Simulation summary

zinc-blende aluminium arsenide in F-43m, Si substitutional on Al next to an O substitutional on As, charge +1, C3v symmetry, local vibrational mode: the 2nd highest of 5, mostly of atoms other than the defect's O and Si / RPBE at r²SCAN's lattice (remark: may lie within the host's longitudinal optical band) / harmonic wavenumber for a supercell of 64 lattice sites with single-k-point sampling 404 1/cm
α-cristobalite SiO2(101) surface with 4.9 single silanols/nm², etch step (*O)3Hf(OH) + HF(g) + H2O(g) → (*O)3HfF + H2O(g) + H2O(g) (HF replacing OH, with H2O as the proton's relay; Hf in place of the reacting Si atom), in-plane cell area of 1.63 nm² / r²SCAN+rVV10 / ΔE_ZPE (separated reactants → separated products) 0.02 eV
gas-phase ion-pair formation e⁻ + Hf(NMe2)3(NEtMe) → Hf(NMe2)3⁺ + NEtMe⁻ + e⁻ / ωB97M-V//ωB97X-D3(BJ) (remark: not checked against measurements) / thermochemical threshold at 0 K 8.84 eV
Si(100)-(2×1) with one OH and one H coadsorbed on each dimer in a non-alternating arrangement along the row, Zr atom (in C8H25N4Zr; bonded to 4 N, and to O of the surface) of reacted Zr(NMe2)4 (turned into C8H25N4Zr (with H from the slab, on O)), adsorbate coverage of 0.85 per nm² / PBEsol ΔSCF on r²SCAN+rVV10 geometries (remark: its lab check passed, but had no case like this; its calibration, in a metal, may not carry over; other products may be lower; less sure, as electrons probably drifted into a level that the hole pulls down; less sure for a transition metal in a compound) / Zr 3d5/2 core ionization energy (relative to the vacuum level of the surface with no adsorbate, calibrated using one experimental peak) 184.76 eV
the aqueous cleavage of the Si-N bond of Si(NHSiH3)2F-NHSiH3 (a cluster model of silicon nitride) by F⁻, 3 further explicit waters, etchant at 1 mol/L, associative path / LC-ωPBE-D3(BJ)/SMD//B3LYP-D4 (remark: this method missed its lab check; ωB97M-V's Si-N barriers are far below those from measured etch rates) / ΔG‡ at 25 °C (maximum rise in G from the reactants or any prior minimum) 88.9 kJ/mol / log10 of the Eyring rate constant per bond (s⁻¹) at 25 °C and 1 M etchant -2.8
reaction intermediate for cleavage of the Si–O bond in Si(OSiH3)F2-OSiH3 (SiO2 cluster model) by HF in aqueous solution, no further explicit waters, etchant at 1 mol/L, associative path; at this point: adduct / B3LYP-D4/C-PCM / Si-O bond distance (bond to the leaving group) 1.969 Å
gaseous SiF3(Me-amd), name: (N,N'-dimethylacetamidinato)trifluorosilane / ωB97X-D3(BJ) / net atomic charge of silicon in the Hirshfeld scheme 0.52 e / lowest F Hirshfeld atomic charge -0.24 e / most positive Hirshfeld charge on a single F atom -0.22 e / Hirshfeld charge on the N,N'-dimethylacetamidinato ligand 0.15 e
wurtzite GaN with Sr on 8.33% of the cation sites and Zr on 8.33% of the cation sites, stress-free, one quasi-random Ga40Sr4Zr4N48 cell, uniform polarization reversal through the layered hexagonal structure / r2SCAN (remark: not checked against measurements) / polarization reversal barrier 389.2 meV per formula unit / total energy change on polarization reversal with the dopant configuration frozen 20.3 meV per formula unit / c-axis spontaneous polarization, half the polarization change on switching 122.4 μC cm⁻²
gas-phase reaction WCl5 + Si(OH)(OSiH3)3 → W(OH)Cl4 + SiCl(OSiH3)3, second reactant: a molecular model of a lone silanol; surface modeled: silica / r²SCAN-D4//ωB97X-D3(BJ) (remark: not checked against measurements; strong spin-orbit coupling is left out) / enthalpy barrier at 298 K with respect to the free reactants on the doublet potential energy surface 25.8 kJ/mol
gas-phase reaction MoOCl4 + H2O → MoOCl3(OH) + HCl / CCSD(T)//PBE0-D3(BJ) (remark: not checked against measurements; the barrier from the reactants' complex may be much higher) / one-step activation enthalpy at 298 K relative to the separated reactants 24.5 kJ/mol
the gas-phase dissociation Zr(NH2)(NMe2)2 → Zr(NH2)(NMe2) + NMe2 / B2GP-PLYP-D3(BJ)//ωB97X-D3(BJ) (remark: not checked against measurements; a ground state's spin is unsure) / energy required to break the bond at T = 0 K 4.12 eV
Al(N(CH3)2)(CH3)* → Al(N(CH3)2)* + CH3* on the Al-terminated Al3Ta(110) surface / harmonic transition-state theory on RPBE//rev-vdW-DF2 / log10 of the rate constant of the forward reaction in s⁻¹ at 200 °C 0.6 / log10 of the rate constant of the forward reaction in s⁻¹ at 300 °C 2.6 / log10 of the rate constant of the forward reaction in s⁻¹ at 400 °C 4.0 / log10 of the reverse rate constant in s⁻¹ at 300 °C, per site at unit coverages 9.3
gas-phase dissociative ionization e⁻ + Mo(NtBu)2(NMe2) → Mo(NtBu)(NMe2) + NtBu⁺ (rearranged) + 2 e⁻ / B2GP-PLYP-D3(BJ)//ωB97X-D3(BJ) (remark: not checked against measurements) / thermochemical threshold at 0 K 11.29 eV
clean Si(001)-2x1 with its in-plane lattice constant changed by +1.5%, reaction P (second layer) + Si (top layer) → P (top layer) + Si (second layer) (direct exchange between the top two layers; the two bonded atoms swap places directly, with no adatom or vacancy to help), surface supercell of 2.44 nm² / transition-state theory on rev-vdW-DF2//r²SCAN+rVV10 (remark: not checked against measurements; a bare dimer is flat rather than buckled in some state; a higher saddle may lie on the way; its electronic state is in doubt; on this stretched face a flat dimer may be lower) / log₁₀ of the first-order rate constant for barrier crossing at 400 °C, in s⁻¹ 3.2 / log₁₀ of the first-order rate constant for barrier crossing at 600 °C, in s⁻¹ 5.5 / log₁₀ of the first-order rate constant for barrier crossing at 800 °C, in s⁻¹ 6.9 / log₁₀ of the first-order rate constant for barrier crossing at 1000 °C, in s⁻¹ 7.9
the reaction CCCCC* → CCC* + C2* on Si-terminated PtSi(011) (axes b < a < c) / r²SCAN+rVV10//rev-vdW-DF2 (remark: not checked against measurements; the surface itself rearranges) / energy of reaction with all species adsorbed separately 1.41 eV
tetragonal (P42/nmc) HfO2 with Al on 6.25% of the cation sites, Ce on 3.12% of the cation sites and compensating vacancies on 1.56% of the O sites, stress-free, one quasi-random Hf29Al2CeO63 cell / r²SCAN+rVV10 (remark: this method missed its lab check; the tetragonal cell is distorted, and is tetragonal only on average) / direction-averaged clamped-strain static permittivity 29.3 / lowest principal clamped static permittivity ε^S 19.9 / intermediate principal value of the clamped static dielectric tensor 31.5 / ε_max^S (static, largest principal value) 36.3